First-principles data

At the r2SCAN, with HSE06's ε∞ level, BaCrTeO6 in C2 shows a static dielectric constant of 12.5.

According to r2SCAN meta-GGA, SmZrSn in P4/nmm has a C*ab of 3, a CIELAB lightness of 75.6, an a* (CIE 1976 L*a*b*) of -1, a CIE 1976 colour parameter b* of 2, a lowest plasma energy Ep over electric-field directions of 1.27 eV and a second-highest principal plasma energy divided by the highest of 0.62.

At the linear response in r2SCAN level, rock-salt TmS shows an electron-phonon coupling constant λ of 0.75.

According to DFT (PBEsol), the (010) surface of CrB-type LaGa in Cmcm has a workfunction of 2.57 eV.